First-principles data

At the HSE level, an ultrathin sheet of Ta2NiF12 (P-1) (2 layers) shows a maximum spin magnetic moment on a single atom of 1.811 μ_B. At the GGA-PBEsol level, the VTiO4 (001) surface (C2/m) (18.5 Å film) shows a maximum spin magnetic moment on a single atom of 0.819 μ_B. At the GGA-PBEsol level, the cobalt(II) tellurite (001) surface (Pnma) (5.3 Å film) (remark: not the ground state) shows a maximum spin magnetic moment on a single atom of 1.129 μ_B. At the HSE level, the neutral point defect Va(F) (site 1 of 3) in InMgF5 (C2/c) (28-atom cell) (remark: doubtful: differences from other cells or methods may come from unequal k-meshes, smearings or other settings) shows a maximum spin magnetic moment on a single atom of 0.153 μ_B. At the HISS level, FeTa2S6 (C2/m) shows a maximum spin magnetic moment on a single atom of 2.141 μ_B. According to MS-B86bl, GaV3O8 (Cm) has a maximum spin magnetic moment on a single atom of 0.991 μ_B. At the DFT-LDA level, MnB2GeO6 (R-3) shows a maximum spin magnetic moment on a single atom of 4.573 μ_B. At the HSE12 level, the M-type gadolinium orthotantalate (010) surface (16.5 Å film) shows a maximum spin magnetic moment on a single atom of 6.944 μ_B. According to RS-DDH, the point defect Sb(O) in AgNCO (P21/m) (1 in 8) (remark: doubtful: the result may have an error that comes from the set-up or the analysis) has a maximum spin magnetic moment on a single atom of 0.133 μ_B. According to r²SCAN0, the point defect As(S) in HgCd2S2Se (I-4m2) (1 in 10) has a maximum spin magnetic moment on a single atom of 0.204 μ_B. At the r²SCAN level, L12-ordered Pt3Co shows a maximum spin magnetic moment on a single atom of 2.290 μ_B. In experiments on it, the ordered moment is 1.64 μB (L1_2 ordered, for Co, bulk, chemically ordered, polarized neutron scattering). According to RS-DDH, the neutral point defect Va(P) in Ba3Sb2P (P-62m) (36-atom cell) has a maximum spin magnetic moment on a single atom of 0.015 μ_B. According to r²SCAN, the OsLaRa2O6 (110) surface (Fm-3m) (12.2 Å film) (remark: not the ground state) has a maximum spin magnetic moment on a single atom of 1.566 μ_B. According to HSEsol, the AuFeSr2O6 (11-20) surface (R-3) (8.4 Å film) (remark: not the ground state) has a maximum spin magnetic moment on a single atom of 3.219 μ_B. According to mBEEF, a (11-20)-oriented slab of MoBaF6 (about 11 Å thick (on the ordered crystal's own axes), with Br for the outermost F) has a maximum spin magnetic moment on a single atom of 1.960 μ_B. According to AM05, CuBaP2O7 (P-1) has a maximum spin magnetic moment on a single atom of 0.000 μ_B. According to LDA+U, the neptunium(III) iodide (0001) surface (P63/m) (9.1 Å film) (remark: not the ground state) has a maximum spin magnetic moment on a single atom of 4.049 μ_B. At the GGA-PBEsol level, the (11-20) surface of InMnGaF6 (P312) (5.4 Å film) shows a maximum spin magnetic moment on a single atom of 4.195 μ_B. At the DFT-LDA level, the neutral point defect Va(Cd) (site 1 of 2) in Cd2Mg2S3Te (R3m) (32-atom cell) shows a maximum spin magnetic moment on a single atom of 0.000 μ_B. According to r²SCAN-L, NbCrBa2O6 (Fm-3m) (remark: not the ground state) has a maximum spin magnetic moment on a single atom of 2.684 μ_B. According to GGA-PBEsol, RuOsNa2F12 (C2) has a maximum spin magnetic moment on a single atom of 2.087 μ_B and an excess enthalpy over a mechanical mixture of P312 NaRuF6 and P312 NaOsF6 of -0.016 meV per atom. At the HSE level, V3Se4 (C2/m) shows a maximum spin magnetic moment on a single atom of 2.222 μ_B. At the HISS level, the VAgK2Se4 (100) surface (Fddd) (7.3 Å film) shows a maximum spin magnetic moment on a single atom of 2.394 μ_B. At the r²SCAN level, MgNi2O4 (I41/amd) shows a maximum spin magnetic moment on a single atom of 0.871 μ_B. According to r²SCAN+rVV10, BiCuCaBaO5 (P4mm) has a maximum spin magnetic moment on a single atom of 0.000 μ_B. According to r²SCAN, the molybdenum(IV) oxide (110) surface (Fm-3m) (8.7 Å film) (remark: doubtful: two programs disagree under PBEsol) has a maximum spin magnetic moment on a single atom of 1.449 μ_B. At the HISS level, GaFeCsF6 (P312) shows a maximum spin magnetic moment on a single atom of 3.657 μ_B. At the TM level, chromium dibromide (P42/mnm) shows a maximum spin magnetic moment on a single atom of 3.745 μ_B. At the r²SCAN+rVV10 level, K8Sc4In4PO15 (Cm) shows a maximum spin magnetic moment on a single atom of 0.491 μ_B. At the MS1 level, the neutral point defect Va(As) (site 4 of 4) in Al5InAs6 (R3) (24-atom cell) shows a maximum spin magnetic moment on a single atom of 0.065 μ_B. At the HSE level, the NbTbBa2O6 (100) surface (I4/m) (8.9 Å film) shows a maximum spin magnetic moment on a single atom of 5.890 μ_B. According to HSE, the (10-10) surface of KCrS2 (P-3m1) (6.2 Å film) has a maximum spin magnetic moment on a single atom of 3.105 μ_B.